First-principles data

| formula | space group | system | method | remark | result |
|---|---|---|---|---|---|
| GaN(0001), with OH on three in four of the top Ga atoms and H2O on the rest, after adsorbing 3.8 HCl per nm² | - | 1.05 nm² cell | r2SCAN+rVV10 | a rebuilt layer, which a real surface needn't reach; from a provisional projection; the polar slab has an unscreened field; the starting surface has a lower form | average Ga-N back-bond ICOHP before surface modification (bonds that stay intact, surface Ga that receives 1 added Cl) -5.61 eV; post-modification mean ICOHP of surviving back bonds to N at surface Ga bonded to 1 added Cl -5.61 eV |
| Gd-doped wurtzite GaN with Gd on 16.7% of cation sites | - | (0001) film at +3% biaxial strain, one quasi-random Ga40Gd8N48 cell, single domain | r2SCAN+rVV10 | not checked against measurements | piezoelectric tensor element e33 1.71 C/m²; piezoelectric tensor element e31 -0.33 C/m²; piezoelectric tensor element e15 -0.17 C/m²; e31,f -0.99 C/m² |
| single N-for-Ni substitution 5.0 Å under the mixed Ni–Si termination of NiSi(010) | - | axes b < a < c, N relaxes off the site | rev-vdW-DF2 | - | height of N relative to the top atomic plane of the clean surface -5.00 Å; N off-centering distance 1.08 Å; nearest-neighbor N–Si distance 1.81 Å; nearest-neighbor N–Ni distance 1.94 Å; N Bader charge -2.09 e; maximum host-atom displacement 0.37 Å |
| boron nitride (BN) | F-43m, No. 216 | C_i, charge +1, 1 unpaired electron, no free-carrier scattering, 1e20 defects/cm³ | HSE06 (partly with r2SCAN force constants) + T-matrix and Boltzmann transport | the same calculation in r2SCAN missed its lab check on dopants that give free carriers; the defect's scattering is probably a little low; leaves out scattering by the defect's spin or reorientation; from a small supercell, whose images affect the defect strongly | relative reduction in κ_ph (300 K) 55 %; excess thermal resistivity at 300 K 1.3 m K/kW |
| InGaZnO4 in the amorphous state | - | Ga atom (with a share of the trapped electrons; neighbours O at 1.86, 1.89 and 1.91 Å; nearest metal Ga at 2.71 Å; 1.53 Å from the defect) at an O vacancy (charge 0; the missing O was bonded to 1 In, 2 Ga and 1 Zn; nearest metals Ga at 1.5 Å, Ga at 1.7 Å, Zn at 2.2 Å, In at 2.4 Å and Ga at 3.5 Å) | HSE06 ΔSCF on r2SCAN geometries | not checked against measurements; a learned potential made the glass | Ga 2p binding energy relative to the average for gallium in the defect-free film -0.53 eV |
| HBr adsorbed on bare bixbyite In2O3(111) | - | coverage 0.56 per nm², intact | r2SCAN+rVV10 | at best metastable, as a reacted form is lower in r2SCAN+rVV10 | d_min(Br_ads-In_surf) 3.25 Å; largest Δr(Br–H) upon adsorption 0.010 Å |
| one Ti atom on defect-free freestanding single-layer 1H-MoS2 | - | - | RPBE on r2SCAN+rVV10 geometries | the same calculation in r2SCAN+rVV10 missed its lab check | saddle-point energy for permeation relative to the free atom 0.36 eV |
| Si(001)–Si4O5N2 interface | - | Si atom (bonded to 1 O at 1.64 Å, 2 N at 1.77 to 1.79 Å and 1 Si at 2.56 Å; 1.4 Å from the defect's centre; 2.0 Å into the amorphous Si4O5N2 from the interface) at an O vacancy (charge 0; 2.7 Å into the amorphous Si4O5N2 from the interface) in a stack | HSE06 | one small model of the interface | ground-state Si partial charge from intrinsic atomic orbitals 1.22 e |
| isolated system of one neutral chromium atom and one neutral selenium atom | - | lowest electronic state found, spin-unrestricted | scalar-relativistic r2SCAN | - | net number of unpaired spins at a separation of 0.6 Å 0.00; net number of unpaired spins at a separation of 0.7 Å 2; net number of unpaired spins at a separation of 0.8 Å 2; net number of unpaired spins at a separation of 0.9 Å 2; net number of unpaired spins at a separation of 1 Å 4; net number of unpaired spins at a separation of 1.1 Å 6 |
| rhodium aluminide (RhAl) | Pm-3m, No. 221 | random distribution of interstitial carbon, 11.8 per 100 lattice sites | PBEsol | a cell changed shape, which a film might not allow; not fully relaxed | crystallographic density D_x 7.70 g/cm³; (V − V_perfect)/V_perfect at equal number of lattice sites (uncertainty ≥ 0.5 pp) 9.1 % |
| clean copper (111) surface | - | reaction RuO4 → RuO3* + O* at a full inhibitor layer of trichloro(propyl)silane (bound by Si(nPr)Cl3 → SiC3H7Cl2* + Cl*; 2.0 per nm²), 1.48 nm² cell | optB88-vdW//r2SCAN+rVV10 | not checked against measurements; from a constrained structure, not a true saddle; the inhibitors move aside, over an unknown barrier; the top may be a constrained point on the way into the layer | transition-state level, with the zero of energy at the separated reactants -0.41 eV; E_TS(inhibited) − E_TS(uninhibited), each at its best site 1.48 eV |
| orthorhombic tantalum(V) nitride | - | Ti_Ta, on the 4c site with 6 N neighbours at a mean 2.08 Å | DD-RSH-CAM | - | distance between Ti and its nearest neighbor N in the +3 charge state 2.01 Å; Δr(Ti) from the lattice site, q = +3 0.19 Å |